crystal & symmetry & method & density of states within about 0.2 eV of the Fermi level [states/eV per atom] & mean Fermi velocity [10⁵ m/s] \\
\hline
BeZr & Cmcm, #63 & HSE06 & 1.055 & 3.115 \\